We ran r2SCAN+D3(BJ) on monoclinic HfZr2S3Te3 (#8) and found that its average DOS within approximately ±0.2 eV of the Fermi level is 0.152 states/eV per atom.